{"formula": "monoclinic AlNO4", "sg": "P21, #4", "xc": "DFT-PBEsol", "Hill-averaged shear modulus GH [GPa]": 23.10, "Hill Young's modulus EH [GPa]": 59.81, "relative energy E_rel (reference: P3121 structure) [meV atom⁻¹]": 4.20, "ν (Hill average)": 0.294, "polycrystalline longitudinal sound velocity [km s⁻¹]": 5.503}
{"formula": "GaBCO", "case": "sheet", "xc": "DFT-PBEsol", "remark": "doubtful", "electron affinity (EA) [eV]": 4.7}
{"formula": "GeSn5N8", "sg": "I-4", "xc": "DFT-PBE", "remark": "doubtful: the gap is so narrow that the bands may be inverted", "CBM effective mass [m_0]": 0.11}
{"formula": "monoclinic TaW7", "sg": "P2/m, #10", "case": "-1.5% uniaxial strain parallel to [001]", "xc": "DFT-PBEsol", "theoretical VBM–CBM gap [eV]": 0.0}
{"formula": "monoclinic NiAl2B6", "sg": "C2/m, #12", "xc": "PW91", "remark": "doubtful: it includes the strain energy of another functional's geometry", "formation enthalpy [eV per atom]": 0.0}
{"formula": "MgAl2S2Se2", "sg": "I41md", "xc": "PBE0", "theoretical min. direct gap [eV]": 3.345}
{"formula": "Pr2Co4Ni3B3", "sg": "P6/mmm", "xc": "DFT-PBE", "unit cell dimension a [Å]": 5.114, "lattice parameter c [Å]": 13.01}
{"formula": "Mn4GaAlP4", "sg": "C2/m", "xc": "DFT-PBE", "volume per atom [Å³ per atom]": 13}